[r2SCAN + Landauer transport] B at the Σ = 5 (210)[001] symmetric tilt grain boundary in bcc Mo, taking the place of molybdenum atoms, 1.13 solute atoms per square nanometre (remark: this method missed its lab check on pure metals' clean boundaries; the solute changed the boundary's structure; may not be converged): ΔγGB (specific resistance change from the clean GB) = -0.083 fΩ m², resistance–area product (RA) = 0.863 fΩ m², mean electron reflectance = 51.1 %, G/A (Landauer) = 0.5924 ×10¹⁵ S/m²
[PBEsol + Landauer transport] Σ3 (111) symmetric tilt grain boundary about the [1-10] axis in CsCl-type RuAl, with an interstitial N, number of solute atoms per unit GB area = 3.24 nm⁻² (remark: the same calculation in r2SCAN missed its lab check on pure metals' clean boundaries; the solute hardly binds there; the solute's site lies off the boundary plane; the functionals differ widely on the added resistance; may not be converged): ΔγGB (specific resistance change from the clean GB) = -0.21 fΩ m², resistance–area product (RA) = 1.29 fΩ m², mean electron reflectance = 64.1 %, G/A (Landauer) = 0.4978 ×10¹⁵ S/m²
[PBEsol + Landauer transport] hcp Ru asymmetric 70° GB (10 -6 -4 1)/(8 -6 -2 -9) with interstitial S, site no. 25 of 76 in order of increasing energy from a machine-learning potential, 0.99 solutes per nm² (remark: the same calculation in r2SCAN missed its lab check on pure metals' clean boundaries): ΔγGB (specific resistance change from the clean GB) = 0.096 fΩ m², resistance–area product (RA) = 0.859 fΩ m², average reflection probability R for electrons incident from the (10 -6 -4 1) grain = 54.7 %, average reflection probability R for electrons incident from the (8 -6 -2 -9) grain = 60.2 %, G/A (Landauer) = 0.6687 ×10¹⁵ S/m²
[r2SCAN + Landauer transport] Ti at the Σ5 (310)[001] symmetric tilt grain boundary in fcc Cu, taking the place of copper atoms, 4.95 solute atoms per square nanometre (remark: this method missed its lab check on pure metals' clean boundaries; may not be converged): ΔγGB (specific resistance change from the clean GB) = 0.406 fΩ m², resistance–area product (RA) = 0.559 fΩ m², mean electron reflectance = 39.0 %, G/A (Landauer) = 0.6979 ×10¹⁵ S/m²
[LAK + Landauer transport] O_i at the asymmetric Σ27 GB of fcc Rh, (1 -4 1)/(-11 -4 5), θ = 35.4°, site no. 1 of 146 in order of increasing energy from a machine-learning potential, 1.09 solutes per nm² (remark: the same calculation in r2SCAN missed its lab check on pure metals' clean boundaries): ΔγGB (specific resistance change from the clean GB) = -0.002 fΩ m², resistance–area product (RA) = 0.430 fΩ m², average reflection probability R for electrons incident from the (1 -4 1) grain = 50.8 %, average reflection probability R for electrons incident from the (-11 -4 5) grain = 50.3 %, G/A (Landauer) = 1.176 ×10¹⁵ S/m²
[LAK + Landauer transport] S at the Σ5 (210)[001] symmetric tilt grain boundary in fcc Ir, taking the place of iridium atoms, 6.05 solute atoms per square nanometre (remark: the same calculation in r2SCAN missed its lab check on pure metals' clean boundaries; may not be converged): ΔγGB (specific resistance change from the clean GB) = 0.48 fΩ m², resistance–area product (RA) = 0.964 fΩ m², mean electron reflectance = 66.1 %, G/A (Landauer) = 0.6853 ×10¹⁵ S/m²
[r2SCAN + Landauer transport] Cl_Ni substitution at the Σ3 (111)[1-10] STGB in CsCl-type NiAl, number of solute atoms per unit GB area = 7.04 nm⁻² (remark: this method missed its lab check on pure metals' clean boundaries; the solute changed the boundary's structure; the solute may have parted the grains; may not be converged): ΔγGB (specific resistance change from the clean GB) = 13.7 fΩ m², resistance–area product (RA) = 14.4 fΩ m², mean electron reflectance = 93.9 %, G/A (Landauer) = 0.06541 ×10¹⁵ S/m²